Q: What does r²SCAN give for SrNi<sub>2</sub>SnSb (P4/nmm)?
A: The density ρ is 7.23 g cm⁻³.

Q: What does r²SCAN give for ZnSbAsO<sub>6</sub> (P-31c)?
A: The energy above hull (E<sub>hull</sub>) is 53 meV/atom, the cohesive energy is 4.11 eV per atom, the density ρ is 6.14 g cm⁻³ and the energy of formation including the spin-orbit interaction is -1.449 eV per atom.

Task: estimate the r2SCAN+rVV10 result for TcSO<sub>6</sub>F (P2<sub>1</sub>/c).
Answer: S quadrupolar coupling magnitude 12.1 MHz, highest S NQR frequency 6.06 MHz, main component V<sub>zz</sub> of the EFG tensor at F 25.1 ×10²¹ V/m² and asymmetry parameter η of the F EFG tensor 0.03

Q: What does r²SCAN give for Zn<sub>4</sub>O<sub>3</sub>S (I-42m)?
A: The modulus of rigidity is 39.7 GPa, the Young's modulus is 108 GPa, the Poisson's ratio is 0.36, the density ρ is 5.29 g cm⁻³, the K is 126 GPa and the universal elastic anisotropy index is 1.5.

Q: What does HSE06 give for C<sub>14</sub>H<sub>14</sub>Cl<sub>2</sub>N<sub>4</sub>Zn (P2<sub>1</sub>)?
A: The calculated lowest direct bandgap is 5.29 eV and the calculated E<sub>gap</sub> with SO coupling is 5.27 eV.

Q: What does r²SCAN give for PdInSn (F-43m)?
A: The average Bader charge of Pd is -0.87 e, the average Bader charge of In is 0.54 e and the average Bader charge of Sn is 0.33 e.

Task: estimate the r²SCAN result for Zn<sub>2</sub>P<sub>2</sub>S<sub>7</sub> (C2).
Answer: modulus of rigidity 19.7 GPa, Young's modulus 48.6 GPa, Poisson's ratio 0.24, density ρ 2.90 g cm⁻³, K 28.9 GPa and universal elastic anisotropy index 2.2

Task: estimate the r²SCAN result for LaAg2GeSi (I4mm).
Answer: ρλ along the worst axis 22.0 ×10⁻¹⁶ Ω m²

Task: estimate the r²SCAN result for Zr<sub>4</sub>RhAg (P4/mmm).
Answer: DOS at E<sub>F</sub> 0.60 per eV per atom

Task: estimate the r²SCAN result for La<sub>3</sub>Co<sub>2</sub> (R-3c).
Answer: average Bader volume per La atom 28.7 Å^3 and average Bader volume per Co atom 23.9 Å^3

Q: What does r²SCAN give for BaCuPd<sub>2</sub>F<sub>8</sub> (P-1)?
A: The formation energy per atom is -2.2 eV per atom.

Task: estimate the r²SCAN result for La<sub>3</sub>In (P6<sub>3</sub>/mmc).
Answer: B<sub>0</sub> 37 GPa